Calculated properties

Within r2SCAN+rVV10, Cu2CrTe4 (I-42m) is found to have an absolute value of the spin moment μS at the Cr site (SOC included) of 2.34 μ_B and an absolute value of the spin moment μS at the Te site (SOC included) of 0.14 μ_B.

Within r2SCAN meta-GGA, AuAg2RhBa6 (P21/c, no. 14) is found to have a DOS(EF) (with SOC) of 0.67 per eV per atom.

Within r2SCAN + SOC, TaBi4O8Cl (P4/mmm, no. 123) is found to have a r²SCAN bandgap including SOC of 1.56 eV.

EuBr2·6H2O (P321, no. 150) was studied in r2SCAN+rVV10, where its electron effective mass in the ab plane equals 0.44 mₑ and its c-axis electron effective mass equals 0.45 mₑ.

silver orthotellurate (R-3, no. 148) was studied in r2SCAN meta-GGA, where its r2SCAN band gap before spin-orbit correction equals 0.43 eV.

SrCaC2O6 (C2/c, no. 15) was studied in r2SCAN meta-GGA, where its number of electrons in occupied 2p states per C atom equals 1.4, its C 2p-band center vs. VBM (occupied states) equals -6.07 eV, its number of electrons in occupied 2p states per O atom equals 4.9 and its O 2p-band center vs. VBM (occupied states) equals -3.20 eV.

LiFeSe2O6 (I-42d, no. 122) was studied in HSE06 hybrid DFT, where its theoretical band-gap energy equals 3.9 eV.

TaNiS3 (P21/m) was studied in r2SCAN+rVV10, where its unsigned quadrupole coupling constant (QCC) of Ta equals 1299 MHz and its maximum tantalum nuclear quadrupole resonance (NQR) frequency equals 273 MHz.